cubic BaReO<sub>3</sub> in Pm-3m, Bi at the Re position (Bi<sub>Re</sub>), with 14.3% bismuth by DFT-r2SCAN => length of lattice vector a 4.093 angstrom, average bond length at the dopant site (6 nearest neighbors) 2.245 angstrom, atomic volume change ΔΩ/Ω<sub>0</sub> 4.579 %
trigonal TlAlPAs in P3m1, (11-20) face, film 10.3 angstroms in thickness by WC => ionization energy 4.89 eV
rhombohedral LiGeSi in R3m, (11-20) face, film 7.7 angstroms in thickness by DFT-PBE => surface energy per unit area 0.66 J m⁻²
monoclinic SnPtS<sub>2</sub>Se<sub>2</sub> in Pm by DFT-r2SCAN => m<sub>e</sub>* 0.71 mₑ